Simulation summary

formula, symmetry, case, functional, remark, surface energy [J/m2]
InBPSb(11-20) surface, "P3m1, #156", 3.9 Å thick film, PET-OMat-S+D3(BJ) (machine-learned potential), -, 0.69
TaNb3(1 1 0) surface, "Fm-3m, #225", 9.4 Å thick film, r2SCAN, doubtful: it includes the strain energy of another functional's geometry, 2.27
InAlPSb(11-20) surface, "R3m, #160", 8.4 Å thick film, LDA, -, 0.48
InGaSe2(1 1 0) surface, "P4/mmm, #123", 8.5 Å thick film, PBEsol, -, 0.33
MgCdTe2, R3m, "(11-20) surface, 4.6 Å film", LAK, doubtful: it includes the strain energy of another functional's geometry, 0.29
WMo5, P2/m, "(100) surface, 5.4 Å film", PET-OMat-S (machine-learned potential), -, 2.93
Ti2VC3(0 0 1) surface, "Immm, #71", 18.0 Å thick film, rev-vdW-DF2, doubtful: it includes the strain energy of another functional's geometry, 3.82
RuIr(11-20) surface, "R-3m, #166", 6.8 Å thick film, PBEsol, doubtful: it includes the strain energy of another functional's geometry, 3.39
SnSiO4(1 1 0) surface, "C222_1, #20", 5.3 Å thick film, PBE, -, 0.39
fcc La, Fm-3m, "(311) surface, 10.8 Å film", SevenNet-0 (machine-learned potential), -, 0.44
SrCaSbI(1 1 0) surface, "P4/mmm, #123", 6.6 Å thick film, PBE+D4, -, 0.36
alpha-MoSi2(0 0 1) surface, -, 7.8 Å thick film, PBEsol, -, 2.58